Computed values

According to DFT-r2SCAN, the AgCu<sub>2</sub>Al<sub>2</sub>(101) surface (space group P4/mbm) (10.3 Å film) has a mean nearest-neighbour (NN) spacing of 2.517 angstrom, a vertical distance between the film's topmost and bottommost nuclei of 9.725 angstrom and a closest atom–atom distance of 2.391 angstrom.
According to DFT-PBEsol, Ta<sub>3</sub>Ti<sub>2</sub>V<sub>2</sub>C<sub>7</sub> (space group R-3m) has an elastic modulus C<sub>33</sub> of 566.2 GPa, an elastic modulus C<sub>44</sub> of 247.1 GPa and a Voigt-Reuss-Hill Poisson ratio ν<sub>VRH</sub> of 0.209.
At the MACE-MPA-0 (machine-learned potential) level, tetragonal Hf1 O6 Pb2 Ru1 (space group I4/m) shows a lowest optical phonon frequency at Γ (imaginary shown as negative) of -43.57 cm⁻¹.
At the DFT-HSE06 level, antifluorite dilithium oxide shows a cell parameter a of 4.567 angstrom, a density of 2.084 g/cm³, a mean nearest-neighbour (NN) spacing of 1.978 angstrom and a closest atom–atom distance of 1.978 angstrom. Experimentally, it has a = 4.628 Å (antifluorite) and a density of 2013 kg/m³ (298 K).
According to DFT-r2SCAN, the (11-20) surface of Ru2NiCu5 (space group P3m1) (3.9 Å film) has a net spin moment of 0.35 μB per atom.
At the DFT-HSE06 level, Re substituting for Ta in C40 TaSi2 (space group P6422) (1 in 18) shows a DOS within ~0.4 eV of E<sub>F</sub> of 0.237 states/eV per atom.
According to DFT-HSE06, CaBi<sub>2</sub>SnO<sub>6</sub> (space group R3) has a theoretical largest gap near E<sub>F</sub> of 4.229 eV and a theoretical energy separation between the highest filled and lowest empty states of 4.229 eV.
At the DFT-HSE06 level, the HfIr<sub>2</sub>Zn(110) surface (space group Fm-3m) (6.6 Å film) (remark: doubtful) shows a DOS within ~0.2 eV of E<sub>F</sub> of 0.342 states/eV per atom.
At the DFT-PBEsol level, the neutral Mg<sub>Hf</sub> defect (site 2 of 2) in MgHf<sub>3</sub>Pd<sub>12</sub> (space group P4/mmm) (32-atom cell, from the pure elements) shows a defect formation energy of 1.97 eV.
According to PET-OMat-S (machine-learned potential), the Y<sub>Mo</sub> defect in molybdenum diphosphide (space group Cmc2<sub>1</sub>) (1 in 12) has a ΔE<sub>sub</sub> of 0.53 eV.
According to EAM (force field), Co<sub>2</sub>Pt<sub>3</sub>Ni<sub>4</sub> (space group C2/m) has a polycrystalline shear modulus in the Voigt-Reuss-Hill approximation of 57.60 GPa, a Hill-averaged Young's modulus of 157.9 GPa, a Voigt-Reuss-Hill Poisson ratio ν<sub>VRH</sub> of 0.370, an isotropic aggregate V<sub>P</sub> of 4.396 km/s, a speed of sound (shear waves, polycrystal) of 1.994 km/s and a θ<sub>D</sub> from elastic constants of 292.8 K.
At the SevenNet-0 (machine-learned potential) level, GdNi<sub>4</sub>In (space group F-43m) shows a mean atomic volume of 14.7 Å^3/atom.